DFT results

## Zn3CuO4 (Pm-3m, no. 221)
HSE06+D3(BJ) results
remark: doubtful: the cell and its end members may not have kept one structure
ΔE_mix vs. Fm-3m ZnO and Fm-3m CuO: -2.174 meV/atom

## CaLa2InN (P4/mmm, no. 123)
r2SCAN results
electronic density of states near the Fermi level (within about 0.4 eV): 0.409 states/eV per atom
highest Γ-point phonon frequency of the simulation cell: 368.8 cm-1

## BiTaO4 (bismuth tantalate) (I41/a, no. 88)
r2SCAN+D3(BJ) results
mean high-frequency relative permittivity: 5.464
n_∞ (orientational average): 2.337
birefringence n_∥ − n_⊥ relative to the optic axis: -0.095

## Mo2RuCu (Fm-3m, no. 225)
PET-OMat-S (machine-learned potential) results
cell volume per atom: 14.5 Å3/atom

## Co4As2P2SeS3 (P1, no. 1)
PBE0-1/3 results
cell volume per atom: 14.0 Å3/atom

## HfPtNiAl (F-43m)
HSE06 results
remark: doubtful: it includes the strain energy of another functional's geometry
formation energy per atom: -0.92 eV/atom

## Rb3TlCl4 (I4/mmm), -3% biaxial strain in the (100) plane
mTASK results
calculated E_gap: 6.03 eV

## HfZrMo2Ge2 (I4mm, no. 107)
PBEsol+DMFT results
calculated E_gap: 0.00 eV

## NiPtF6 (R-3, no. 148)
PBEsol+DMFT results
calculated E_gap: 2.78 eV

## LaRhAl4Si2 (P4/mmm)
PBEsol results
calculated E_gap: 0.00 eV

## ScHgZnAl (F-43m, no. 216)
PET-OMAD-S (machine-learned potential) results
cell volume per atom: 17.8 Å3/atom

## SrCu (R-3m, no. 166)
r2SCAN results
cell volume per atom: 31.3 Å3/atom

## NaBeN (P63/mmc)
PBEsol results
cell volume per atom: 10.0 Å3/atom

## wurtzite-kesterite Ag2ZnSiS4, uniaxial strain ε = -3% along [001]
HSE06 results
longest Ag–X distance (X = first-shell neighbor): 2.609 Å
average Poisson strain: 1.054 %

## LuCuSe2 (Pnma, no. 62), constrained to the ScCuSe2 lattice
HSE06 results
calculated direct gap E_g,dir: 2.151 eV

## Hg5ZnS2Te4 (P3m1, no. 156), constrained to the Cd5ZnS2Te4 lattice
PET-OMAD-S (machine-learned potential) results
lowest zone-centre optic mode frequency (negative when imaginary): 11.20 cm-1

## CsScS2 (R-3m)
evGW0@r2SCAN results
calculated direct gap E_g,dir: 4.331 eV

## Ni2SnSb (P-6m2, no. 187)
LAK results
formation energy per atom: -0.12 eV/atom

## ordered GaAs0.8Sb0.2 (Imm2, no. 44)
PBEsol results
remark: without LO-TO splitting
highest-frequency Γ mode without LO–TO splitting: 260 cm-1

## Cs2BiOF5 (I4mm, no. 107)
GW (G0W0@r2SCAN) results
calculated direct gap E_g,dir: 5.199 eV

## FrCs2K3Br6 (C2/m, no. 12)
PBEsol results
static ε_r: 5.7

## AlB2N3 (Cm), -1% uniaxial strain along [100]
HSE06 results
calculated direct gap E_g,dir: 4.667 eV

## Ca2CdI6 (C2/m, no. 12)
SevenNet-l3i5+D3(BJ) (machine-learned potential) results
cell volume per atom: 37.8 Å3/atom

## RbLiTeI6 (P312, no. 149)
WC results
cell volume per atom: 45.0 Å3/atom

## LiO8 (Cm, no. 8)
PBEsol results
electronic density of states near the Fermi level (within about 0.2 eV): 0.282 states/eV per atom

## NbV4W (F-43m, no. 216)
r2SCAN results
remark: without LO-TO splitting
highest-frequency Γ mode without LO–TO splitting: 412 cm-1

## La2Ni3Si (P-6m2, no. 187)
HSE06 results
remark: doubtful: it includes the strain energy of another functional's geometry
formation energy per atom: -0.49 eV/atom

## PSeCl (P3m1, no. 156)
r2SCAN+D3(BJ) results
lowest zone-centre optic mode frequency (negative when imaginary): 89.98 cm-1

## LaCo4Al3 (R-3m, no. 166)
HSE06 results
formation energy per atom: -0.10 eV/atom

## CaBi2HfO6 (R3)
PBEsol results
lowest zone-centre optic mode frequency (negative when imaginary): 73.92 cm-1
mean high-frequency relative permittivity: 5.648
n_∞ (orientational average): 2.377
birefringence n_∥ − n_⊥ relative to the optic axis: -0.070

## WRu2Ag (Ama2, no. 40), constrained to the WRu2Ir lattice
r2SCAN results
e-ph coupling constant: 0.544
mean free path of electrons at 300 K: 3.414 nm

## stannite Ag2ZnSnTe4
PBEsol results
remark: without LO-TO splitting
highest-frequency Γ mode without LO–TO splitting: 186 cm-1